Computed values

1. C13H15NO5S (space group P-1, no. 2): r2SCAN+rVV10 electron density of states mass 3.6 m_e, effective density of conduction states at 300 K 1.7e+20 per cm³, distance to the next conduction band 0.03 eV, hole mass 5.9 m_e, hole density of states mass 5.9 m_e, effective density of valence states at 300 K 3.6e+20 per cm³
2. Ba2CmRuO6 (space group Fm-3m, no. 225): DFT (r2SCAN) electron density of states mass 0.90 m_e, effective density of conduction states at 300 K 2.2e+19 per cm³, distance to the next conduction band of its spin 0.84 eV, distance to the conduction bottom of the other spin 2.71 eV, hole mass 0.80 m_e, hole density of states mass 1.6 m_e
3. Ca1 Li2 Np1 Se4 (space group P2/m, no. 10): DFT (r2SCAN) electron density of states mass 9.1 m_e, effective density of conduction states at 300 K 6.9e+20 per cm³, distance to the next conduction band of its spin 0.00 eV, hole mass 1.8 m_e, hole density of states mass 3.3 m_e, effective density of valence states at 300 K 1.5e+20 per cm³
4. F6 Na1 Np1 Rb1 (space group P-31c, no. 163): DFT (r2SCAN) electron density of states mass 35 m_e, effective density of conduction states at 300 K 5.2e+21 per cm³, distance to the next conduction band of its spin 0.00 eV, hole density of states mass 41 m_e, effective density of valence states at 300 K 6.6e+21 per cm³, distance to the next valence band of its spin 0.00 eV